Q: What does r²SCAN give for RhZrHf4 (P4/mmm, no. 123) (uniaxially strained by -0.5% along [001])?
A: The average lateral strain is 0.177 %.

Q: What does HSE give for potassium astatide (KAt) (F-43m, no. 216)?
A: The volumetric mass density is 3.034 g/cc, the mean nearest-neighbor separation is 3.538 Å, the a-axis length is 8.170 Å and the closest interatomic contact involving potassium is 3.538 Å.

Task: estimate the LDA result for Ti2ScB6 (P6/mmm, no. 191) (remark: doubtful: it includes the strain energy of another functional's geometry).
Answer: formation energy per atom -1.06 eV atom⁻¹

Task: estimate the rev-vdW-DF2 result for MoNb3N4 (P-6m2, no. 187) (ε_biax = +1% in the (0001) plane).
Answer: volume 10.6 Å³/atom